DFT results

FeLa2Sn (space group Pnma) | DFT-PBEsol | density of states within about 0.4 eV of the Fermi level: 1.116 states/eV per atom
Al9NiRu2Ta4 (space group P4mm), under biaxial strain of -4.5% in the (001) plane | DFT-PBEsol | density of states within about 0.4 eV of the Fermi level: 0.594 states/eV per atom | energy relative to the unstrained cell: 41.44 meV/atom | mean in-plane stress, positive in tension: -10.94 GPa
AlHfN6Zr4 (space group C2/m), (001)-plane biaxial strain: +1%, cell clamped out of plane | r2SCAN+SOC | density of states within about 0.4 eV of the Fermi level: 0.256 states/eV per atom
ZrNbCAs (space group P-3m1), P-3m1 order with 10% unlike pairs | DFT-r2SCAN | density of states within about 0.4 eV of the Fermi level: 0.209 states/eV per atom
BaMn2PSb (space group I4mm), spins ferromagnetic | MVS | density of states within about 0.4 eV of the Fermi level: 0.715 states/eV per atom | spin polarisation near the Fermi level: -2.14 % | largest spin moment on one atom: 3.245 μB
Ag2CrPd9 (space group P4/mmm), NSP calculation | vdW-DF-cx | density of states within about 0.4 eV of the Fermi level: 1.297 states/eV per atom
Pt2Si2TiW (space group P21/m) | DFT-r2SCAN | density of states within about 0.4 eV of the Fermi level: 0.545 states/eV per atom
MnTe2 (space group C2/m) | DFT-HSE06 | density of states within about 0.4 eV of the Fermi level: 0.309 states/eV per atom | spin polarisation near the Fermi level: 59.78 % | largest spin moment on one atom: 3.901 μB [measured: MnTe2 (pyrite, Pa-3): ordered moment 5 μB (for Mn)]
IrPdNi4Ge4Si2 (space group I4mm), +2.4% biaxial strain in the (100) plane, other dimensions held | DFT-PBEsol | density of states within about 0.4 eV of the Fermi level: 0.504 states/eV per atom | energy relative to the unstrained cell: 17.36 meV/atom | mean in-plane stress, positive in tension: 7.927 GPa
LaPt3RhRu (space group Imma) | DFT-r2SCAN | density of states within about 0.4 eV of the Fermi level: 0.870 states/eV per atom | shear modulus (Hill average): 79.74 GPa | Young's modulus (Hill average): 210.5 GPa | Poisson's ratio (Hill average): 0.320 | longitudinal speed of sound in a polycrystal: 4.609 km/s | transverse speed of sound in a polycrystal: 2.372 km/s
Fe2Pd9Bi (space group I4/mmm), at 5 GPa | DFT-r2SCAN (remark: not the ground state) | density of states within about 0.4 eV of the Fermi level: 0.623 states/eV per atom | spin polarisation near the Fermi level: -40.97 % | largest spin moment on one atom: 3.613 μB
AlHfPd6 (space group P4/mmm) | HSE03 | density of states within about 0.4 eV of the Fermi level: 0.355 states/eV per atom